Calculated properties

Crystal; Space group; Case; Theory; Remark; Result
clinobarylite (BaBe2Si2O7); -; V_{Si}; r²SCAN with HSE06 band edges; further charges may be stable; "no. of unpaired electrons for defect charge +2 0.00; no. of unpaired electrons for defect charge +1 1; no. of unpaired electrons for defect charge 0 0.00; no. of unpaired electrons for defect charge -1 1; no. of unpaired electrons for defect charge -2 0.00; no. of unpaired electrons for defect charge -3 1"
lanthanum zirconium oxide; C2/m, No. 12; N_{O}, crystallographic site 4i, (x, y, z) = (0.44, 0, 0.72); r²SCAN with HSE06 band edges; -; "no. of unpaired electrons for defect charge +2 1; no. of unpaired electrons for defect charge +1 0.00; no. of unpaired electrons for defect charge 0 1; no. of unpaired electrons for defect charge -1 0.00"
chalcopyrite InAlAs2; I-42d; In vacancy; r²SCAN+rVV10 with HSE06 band edges; further charges may be stable; "no. of unpaired electrons for defect charge +1 0.00; no. of unpaired electrons for defect charge -2 1; no. of unpaired electrons for defect charge -3 0.00"
dirubidium disulfide; P-62m, No. 189; V_{Rb}, Wyckoff position 3g (0.64, 0, 0.5); r²SCAN+rVV10 with HSE06 band edges; further charges may be stable; "no. of unpaired electrons for defect charge 0 1; no. of unpaired electrons for defect charge -1 0.00"
LaZnPO; P4/nmm; C on P's site; r²SCAN with HSE06 band edges; further charges may be stable; "no. of unpaired electrons for defect charge 0 1; no. of unpaired electrons for defect charge -1 0.00"
BaMg3TiN4; Cm; Mg on Ti's site; r²SCAN with HSE06 band edges; further charges may be stable; "no. of unpaired electrons for defect charge -1 1; no. of unpaired electrons for defect charge -2 0.00"
ZnV2O6; Pbcn; V on Zn's site; r²SCAN with HSE06 band edges; further charges may be stable; no. of unpaired electrons for defect charge -3 4
tin niobate; C2/c, No. 15; N_{O}, 8f (0.22, 0.06, 0.35); r²SCAN with HSE06 band edges; further charges may be stable; "no. of unpaired electrons for defect charge 0 1; no. of unpaired electrons for defect charge -1 0.00"
InGaO3; R-3, No. 148; Mg_{Ga}; r²SCAN with HSE06 band edges; further charges may be stable; "no. of unpaired electrons for defect charge 0 1; no. of unpaired electrons for defect charge -1 0.00"
dipotassium sodium citrate; P-1, No. 2; V_{H}, crystallographic site 2i, (x, y, z) = (0.28, 0.7, 0.89); r²SCAN+rVV10 with HSE06 band edges; further charges may be stable; "no. of unpaired electrons for defect charge +1 0.00; no. of unpaired electrons for defect charge 0 1; no. of unpaired electrons for defect charge -1 0.00"
orthorhombic perovskite barium titanium oxide; -; O_{i}; r²SCAN with HSE06 band edges; By its imaginary polar vibration the perfect crystal would distort at 0 K, and these numbers are for the undistorted form; "no. of unpaired electrons for defect charge +2 0.00; no. of unpaired electrons for defect charge +1 1; no. of unpaired electrons for defect charge 0 0.00; no. of unpaired electrons for defect charge -2 0.00"
silver orthothiophosphate; Pmn2_1, No. 31; V_{S}, site 4b, x/a = 0.22, y/b = 0.66, z/c = 0.57; r²SCAN with HSE06 band edges; further charges may be stable; "no. of unpaired electrons for defect charge +2 0.00; no. of unpaired electrons for defect charge +1 1; no. of unpaired electrons for defect charge 0 0.00"
cubic gallium monoarsenide; -; Ta_{i}; r²SCAN with HSE06 band edges; -; "no. of unpaired electrons for defect charge +2 3; no. of unpaired electrons for defect charge 0 1"
vanadia; C2/m, No. 12; Ni_{V}; r²SCAN+rVV10 with HSE06 band edges; further charges may be stable; "no. of unpaired electrons for defect charge +3 2; no. of unpaired electrons for defect charge +2 1; no. of unpaired electrons for defect charge -1 4; no. of unpaired electrons for defect charge -2 1"
antiperovskite Ca3BiN; -; N_{i}; r²SCAN with HSE06 band edges; -; "no. of unpaired electrons for defect charge +1 2; no. of unpaired electrons for defect charge 0 1; no. of unpaired electrons for defect charge -1 0.00"
TiSn9O20; C2/m, No. 12; V_{O}, crystallographic site 4i, (x, y, z) = (0.06, 0, 0.25); r²SCAN with HSE06 band edges; -; "no. of unpaired electrons for defect charge +2 0.00; no. of unpaired electrons for defect charge +1 1; no. of unpaired electrons for defect charge 0 0.00"
chalcopyrite magnesium silicon diphosphide; I-42d, No. 122; As_{Si}; r²SCAN with HSE06 band edges; -; "no. of unpaired electrons for defect charge +1 0.00; no. of unpaired electrons for defect charge 0 1"
dicalcium stannate; Pbam, No. 55; F_{O}, 4h site at (0.14, 0.81, 0.5); r²SCAN with HSE06 band edges; -; "no. of unpaired electrons for defect charge +1 0.00; no. of unpaired electrons for defect charge 0 1; no. of unpaired electrons for defect charge -1 0.00"
barium indium oxide; Ima2, No. 46; V_{O}, 8c (0.01, 0.75, 0.25); r²SCAN with HSE06 band edges; further charges may be stable; "no. of unpaired electrons for defect charge +2 0.00; no. of unpaired electrons for defect charge +1 1"
BiMgVO5; P2_1/c, No. 14; Pb_{Bi}; r²SCAN with HSE06 band edges; -; "no. of unpaired electrons for defect charge +1 0.00; no. of unpaired electrons for defect charge 0 1; no. of unpaired electrons for defect charge -1 0.00"
Cs2Ac2ZrSe6; C2/m; Ac on Cs's site; r²SCAN+rVV10 with HSE06 band edges; further charges may be stable; "no. of unpaired electrons for defect charge +2 0.00; no. of unpaired electrons for defect charge +1 1"
Ag2InBS4; I-4, No. 82; V_{In}; r²SCAN with HSE06 band edges; -; "no. of unpaired electrons for defect charge +1 0.00; no. of unpaired electrons for defect charge 0 1; no. of unpaired electrons for defect charge -1 0.00; no. of unpaired electrons for defect charge -3 0.00"
ZnGa2GeN4; I-42m, No. 121; Ga_{Ge}; r²SCAN with HSE06 band edges; further charges may be stable; "no. of unpaired electrons for defect charge 0 1; no. of unpaired electrons for defect charge -1 0.00"
PdGeO4; C2/m, No. 12; Al_{Ge}; r²SCAN+rVV10 with HSE06 band edges; -; "no. of unpaired electrons for defect charge +1 2; no. of unpaired electrons for defect charge 0 1; no. of unpaired electrons for defect charge -1 0.00"